Calculated properties

lutetium iridium hydride LuIrH3 in No. 221 / r²SCAN / magnetization M: 0.00 μ_B/atom